DFT results

[r2SCAN+rVV10 on r2SCAN geometries] Ge(100)-(2×1), with one Cl on each dimer atom, recoil ejection of Cl from the surface, kick 25° from the outward normal at a random open azimuth to the Cl atom, which has 1 Cl-Ge bond to the surface and is outermost, 1.28 nm² cell at 0 K (remark: the same calculation in r2SCAN missed its lab check on differences between elements' cohesive energies): frozen-geometry removal energy E_rem of neutral Cl = 3.63 eV
[PBEsol on r2SCAN geometries] 4H-SiC(0001), with one OH on each top Si atom, recoil ejection of H from the surface, momentum imparted along the outward normal to the topmost atom, H, held to the surface by 1 H-O bond, 0.98 nm² surface cell at 0 K (remark: not checked against measurements): frozen-geometry removal energy E_rem of neutral H = 5.40 eV